Simulation summary

When orthorhombic calcium tantalum oxide (Ca<sub>3</sub>Ta<sub>2</sub>O<sub>8</sub>) in Cmce is calculated with r2SCAN shifted to the HSE06 gap, the refractive index at long wavelengths is 1.82, the electronic permittivity is 3.30, the refractive index at 589 nm is 1.84, the birefringence at long wavelengths is 0.032, the birefringence at 589 nm is 0.033 and the Abbe number is 45. We ran r2SCAN on tetragonal CaRh<sub>2</sub>Ga<sub>2</sub> intermetallic in I4/mmm and found that its plasma frequency is 3.01 eV, its rms Fermi velocity is 5.21 ×10⁵ m/s, its resistivity times mean free path is 29.9 ×10⁻¹⁶ Ω m², its lowest plasma frequency is 2.42 eV, its highest plasma frequency is 3.26 eV and its resistivity times mean free path along best axis is 26.2 ×10⁻¹⁶ Ω m². When hexagonal Mg<sub>14</sub>CoBi intermetallic in P-6m2 is calculated with r2SCAN, the magnetic moment is 0.00 μB per atom. When Ba4InNbO8 in Cmmm is calculated with r2SCAN, the field gradient Vzz (In) is -10.4 ×10²¹ V/m², the field gradient's asymmetry (In) is 0.06, the quadrupole coupling size (In) is 195 MHz, the highest NQR line (In) is 32.4 MHz, the field gradient Vzz (Nb) is 1.16 ×10²¹ V/m² and the field gradient's asymmetry (Nb) is 0.62. We ran r2SCAN on tetragonal titanium nickel tin antimonide (Ti<sub>10</sub>NiSnSb<sub>4</sub>) in I422 and found that its permittivity at 633 nm (ε1) is 1.1 and its permittivity at 633 nm (ε2) is 14. When Zr3Cr2Ga6 in Pmmn is calculated with r2SCAN, the states at the Fermi level is 0.51 per eV per atom. We ran r2SCAN on tetragonal Au<sub>2</sub>RhIn intermetallic in P4/mmm and found that its mean Bader basin volume (Au) is 18.4 Å³, its mean Bader basin volume (Rh) is 16.8 Å³ and its mean Bader basin volume (In) is 14.5 Å³. We ran r2SCAN on Sc4PdGa3 in P4/mmm and found that its field gradient Vzz (Pd) is -2.02 ×10²¹ V/m², its field gradient's asymmetry (Pd) is 0.00, its quadrupole coupling size (Pd) is 32.3 MHz and its highest NQR line (Pd) is 9.68 MHz. We ran r2SCAN+rVV10 on tetragonal nickel gallium telluride (Ni<sub>5</sub>GaTe<sub>2</sub>) in I4/mmm and found that its unscreened plasma energy of free electrons is 3.13 eV, its least unscreened plasma energy over polarisations is 1.54 eV, its lowest plasmon is 17.90 eV, its plasmonic quality −ε1/ε2 at 633 nm is 0.19, its sunlight absorbed by an opaque piece is 40 % and its daylight through a 10 nm film is 22 %. We ran r2SCAN on monoclinic lanthanum gallium germanide (La<sub>2</sub>Ga<sub>2</sub>Ge) in C2/m and found that its nearest neighbours (Ga–Ga) is 2.43 Å, its nearest neighbours (Ga–Ge) is 2.54 Å and its nearest neighbours (La–Ga) is 3.09 Å. When orthorhombic cesium barium cobalt oxide (CsBa<sub>2</sub>CoO<sub>4</sub>) in Cmcm is calculated with r2SCAN+U shifted to the HSE06 gap, the refractive index at 589 nm (along a) is 1.95, the refractive index at 589 nm (along b) is 1.90 and the refractive index at 589 nm (along c) is 2.03. We ran HSE06 on Ba2SnSbTe5 in Cmc21 and found that its computed band gap with spin-orbit coupling is 0.00 eV.